DFT results

[r²SCAN-D4//ωB97X-D3(BJ)] DEA reaction of an isolated Ru(C₆H₆) molecule yielding Ru⁻ and neutral C₆H₆ (remark: not checked against measurements; an atom's spin-orbit lowering may be too small): thermochemical threshold energy at 0 K = 1.06 eV
[ωB97M-V//ωB97X-D3(BJ)] Si(NH₂)₃⁺ + Cl + 2e⁻ channel in electron ionization of gaseous SiCl(NH₂)₃ (remark: not checked against measurements): thermochemical threshold energy at 0 K = 10.43 eV
[ωB97M-V//ωB97X-D3(BJ)] GeCl(PH₃)⁺ + Cl + 2e⁻ channel in electron ionization of gaseous GeCl₂(PH₃) (remark: not checked against measurements): thermochemical threshold energy at 0 K = 10.50 eV
[ωB97M-V//ωB97X-D3(BJ)] gas-phase dissociative electron attachment e⁻ + 2-C4F8 → CF3CFCF + CF3⁻, parent molecule: (E)-octafluoro-2-butene (remark: not checked against measurements): thermochemical threshold energy at 0 K = 2.67 eV